Task: estimate the transition-state theory on PBEsol with r2SCAN+rVV10's prefactor result for a single F adatom on monolayer MoTe2 (remark: the same calculation in r2SCAN+rVV10 missed its lab check on barriers; only a scale, as the barrier is under 3 kT).
Answer: rate per path of hopping in the easiest direction (400 °C) 6.8e+11 s⁻¹